DFT results

## Mg3Zn3S2Se3Te (space group Pm)
MACE-MPA-0 (machine-learned potential) results
E_f: -0.94 eV per atom

## VMo3 (space group Cmmm), (010) surface, 6.6 Å film
DFT (PBE) results
electronic density of states near the Fermi level (within about 0.2 eV): 1.086 states/eV per atom

## Li2ClBr (space group P4/mmm), (110) surface, 5.3 Å film
DFT (PBE) results
valence band maximum below the vacuum level: 6.98 eV

## sodium yttrium fluoride (NaYF4) (space group R-3m), (11-20) slab, film 7.7 angstroms in thickness
DFT (LDA) results
valence band maximum below the vacuum level: 7.75 eV

## ScAgCdAl (110) surface (space group F-43m), film 7.0 angstroms in thickness
DFT (PBEsol) results
average nearest-neighbor distance ⟨d_NN⟩: 2.823 Å
film thickness measured between the outermost atomic centers: 5.122 Å
smallest interatomic separation: 2.800 Å

## Bi4Sb2Te9 (space group Cm)
PBE+D3(BJ) results
calculated band gap: 0.15 eV

## Ga5AlN6 (space group Cm), Zn substituting for Ga (site 3 of 5), 10% Zn
DFT (PBE) results
remark: doubtful
net μ_spin per cell: 0.107 μB
largest on-site spin moment: 0.025 μB

## germanium dioxide (GeO2), (001)-oriented slab, around 7 angstroms thick, outermost germanium swapped out for hafnium
DFT (PBE) results
calculated band gap: 1.41 eV

## P, Ge substituting for P in a sheet, 1 in 32
DFT (r2SCAN) results
electron affinity: 5.18 eV

## lead selenide (PbSe) (space group I4/mmm), gold replacing lead (AuPb), +1% equibiaxial strain parallel to (001), Au doping level 6.25%
DFT (PBEsol) results
lattice parameter along the a axis: 4.407 Å
cell parameter along the c axis: 5.987 Å
mean distance between the dopant and its 6 nearest neighbours: 2.967 Å
ΔV/V (per-atom volumes): -1.388 %

## La2SO6 (001) surface (space group C2/c), film 4.0 angstroms in thickness
DFT (LDA) results
remark: doubtful: it includes the strain energy of another functional's geometry
surface energy: 0.90 J m-2

## chalcopyrite silver aluminum sulfide (110) surface, film 8.0 angstroms in thickness
PW91 results
remark: doubtful: it includes the strain energy of another functional's geometry
surface energy: 0.45 J m-2